DFT results

[rev-vdW-DF2] Co(NO)* on CoSi2(111) (Si-terminated) with 2.7 Co per nm² pre-adsorbed, 1.12 nm² of surface per periodic cell (remark: the program warned about an electronic state): minimum bond length from adsorbed-species cobalt to surface silicon = 2.30 Å, shortest bond between an Co atom of the adsorbate and an Co atom of the surface = 2.63 Å, d(Co–N) in the adsorbate = 1.64 Å, d(N–O) in the adsorbate = 1.17 Å